Task: estimate the RPBE result for Ta substituting for Al at the Σ3 (112)[1-10] symmetric tilt grain boundary in CsCl-type RuAl (one solute atom per 0.87 nm²) (remark: not checked against measurements).
Answer: ΔW_sep per solute atom (Rice-Wang), solute at the most stable site of either fracture surface, negative for embrittlement 0.13 eV

Task: estimate the rev-vdW-DF2 result for O at the coincidence interface between Cu(111) and bilayer graphene (one solute atom per 0.66 nm², matched at 12:13 surface cells, rotated by 16.1°, graphene strained by -1.5% and -1.5%) (remark: the same calculation in r2SCAN missed its lab check; an idealized interface, with no sites tried inside the graphene).
Answer: per-solute change in Griffith work of fracture with the solute retained on the graphene surface (Rice-Wang theory, negative if embrittling) 2.62 eV

Task: estimate the r²SCAN result for Zr at the (10-11)[1-210] symmetric tilt grain boundary of hcp Ru (one solute atom per 0.66 nm²) (remark: only its sign was checked against measurements).
Answer: free-surface minus interface segregation energy per solute atom (Rice-Wang, negative = embrittling), with the solute at its as-cleaved surface site -0.62 eV and Δ(2γ_int), solute left at its as-cleaved site -0.15 J/m^2

Q: What does GGA-PBEsol give for Sb at the coincidence interface of Cu(111) with β-Si3N4(0001) (one solute atom per 0.50 nm², matched at 9:1 surface cells, rotated by 0°, Si3N4 strained by -0.3% and -0.3%) (remark: the same calculation in r2SCAN missed its lab check; an idealized interface, with no sites tried inside the Si3N4; the conductor would break within itself first; the fracture surfaces are metastable)?
A: The Rice-Wang change in work of separation per solute atom, solute on the Cu fracture surface (negative if embrittling) is -1.50 eV.

Task: estimate the r²SCAN result for W segregated at the Σ9 (221)[1-10] symmetric tilt grain boundary in bcc Mo (one solute atom per 0.89 nm²) (remark: only its sign was checked against measurements).
Answer: ΔW_sep per solute atom (Rice-Wang), solute at the most stable site of either fracture surface, negative for embrittlement 0.01 eV and change in the Griffith work of interfacial separation due to the solute (most stable site on either fracture surface) 0.00 J/m^2

Task: estimate the RPBE result for Zr at the Cu(111)/TaN(0001) coincidence interface with N-terminated WC-type TaN (one solute atom per 0.66 nm², matched at 4:3 surface cells, rotated by 30°, TaN strained by -0.6% and -0.6%) (remark: the same calculation in r2SCAN missed its lab check; an idealized interface, with no sites tried inside the TaN; the two sides sheared, so it depends on the coverage; the fracture surfaces are metastable).
Answer: Rice-Wang embrittlement energy per solute atom, signed negative for embrittlers and positive for cohesion enhancers, solute ending up on the TaN fracture surface -0.50 eV

Q: What does r²SCAN give for Ru-segregated Cu(111)/Ti(0001) coincidence interface (one solute atom per 0.66 nm², matched at 4:3 surface cells, rotated by 30°, Ti strained by -0.6% and -0.6%) (remark: this method missed its lab check; an idealized interface, with no sites tried inside the Ti; the conductor would break within itself first)?
A: The Rice-Wang change in work of separation per solute atom, solute on the Cu fracture surface (negative if embrittling) is 1.33 eV and the change in work of separation per unit area (solute on the Cu fracture surface) is 0.32 J/m^2.

Q: What does RPBE give for As on a Si site at the Σ5 (310)[001] symmetric tilt grain boundary of CaF2-type NiSi2 (one solute atom per 0.92 nm²) (remark: not checked against measurements; the fracture surfaces are metastable; the cut leaves faces that lie above the crystal's plain ones)?
A: The ΔW_sep per solute atom (Rice-Wang), solute at the most stable site of either fracture surface, negative for embrittlement is -0.78 eV.

Q: What does RPBE give for S substituting for Cu at the metastable form of the coincidence interface of Al-terminated θ-CuAl2(001) with Ta-terminated WC-type TaN(0001) (one solute atom per 1.08 nm², matched at 3:15 surface cells, rotated by 15°, TaN strained by 0.1% and -3.7%) (remark: the same calculation in r2SCAN missed its lab check; an idealized interface, with no sites tried inside the TaN; the clean interface may be only metastable; a lower, rearranged form isn't counted; the conductor would break within itself first; the fracture surfaces are metastable)?
A: The Rice-Wang embrittlement energy per solute atom, signed negative for embrittlers and positive for cohesion enhancers, solute ending up on the CuAl2 fracture surface is -0.86 eV.

Task: estimate the RPBE result for Al on the Si site at the (103)[010] symmetric tilt grain boundary in C11b WSi2 (one solute atom per 1.00 nm²) (remark: not checked against measurements).
Answer: ΔW_sep per solute atom (Rice-Wang), solute at the most stable site of either fracture surface, negative for embrittlement 0.38 eV

Task: estimate the RPBE result for solute Mn at the Mo(110)/bcc-Ta(110) CSL heterointerface (one solute atom per 0.63 nm², matched at 9:8 surface cells, rotated by 19.5°, Ta strained by 1.1% and 1.1%) (remark: the same calculation in r2SCAN missed its lab check; an idealized interface, with no sites tried inside the Ta; an atom of the conductor has entered the other material).
Answer: Rice-Wang change in work of separation per solute atom, solute on the Ta fracture surface (negative if embrittling) -0.48 eV

Q: What does r²SCAN give for Al at the coincidence interface of Ir(111) with Si-terminated 3C-SiC(111) (one solute atom per 0.77 nm², matched at 4:3 surface cells, rotated by 30°, SiC strained by 1.9% and 1.9%) (remark: this method missed its lab check; an idealized interface, with no sites tried inside the SiC; the conductor would break within itself first; includes a transfer of charge that parted faces wouldn't have)?
A: The Rice-Wang embrittlement energy per solute atom, signed negative for embrittlers and positive for cohesion enhancers, solute ending up on the SiC fracture surface is 0.71 eV and the ΔW_sep (solute on the SiC fracture surface) is 0.15 J/m^2.